r2SCAN meta-GGA run on RaLuCuSe3 (P21/m) finished: mass that the first step gives off as Se = 5.6 %
PBE+U run on La2MgNiO6 (No. 148) finished: magnetic moment = 0.0 μB/atom
r2SCAN+rVV10 run on CdMnI4 (No. 8) finished: density = 4.45 g/cm³, energy above competing phases = 51 meV/atom, cohesive energy = 2.48 eV/atom
r2SCAN meta-GGA run on BaAg2GeS4 (No. 23) finished: formation energy = -0.9 eV/atom
HSE06 hybrid DFT run on SrCaCu2N2 (No. 115) finished: calculated band gap = 1.0 eV
r2SCAN+rVV10 run on CaGa2Se4 (Cccm) finished: density = 4.72 g/cm³, energy above competing phases = 10 meV/atom, cohesive energy = 3.89 eV/atom [experimental value: CaGa2Se4 (BaIn2Se4 type, Fddd): density 4.68 g/cm³ (directly measured density)]
r2SCAN+rVV10 run on TlHgSbTe3 (No. 9) finished: magnetic moment = 0.0 μB/atom
r2SCAN+rVV10 run on Ta5VS4 (No. 39), NM calculation finished: density = 10.26 g/cm³, cohesive energy = 6.76 eV/atom
r2SCAN meta-GGA run on Fe5Be2Si3 (R-3m) finished: density = 6.51 g/cm³, energy above competing phases = 50 meV/atom, cohesive energy = 4.69 eV/atom, states at Fermi level = 0.48 per eV per atom
r2SCAN+rVV10 run on Cs2ZnCl2F2 (No. 62) finished: formation energy = -2.4 eV/atom
HSE06 hybrid DFT run on IrO2H (No. 58) finished: calculated band gap = 3.1 eV
r2SCAN+rVV10 run on CaEu2H6 (No. 139) finished: calculated band gap = 0.0 eV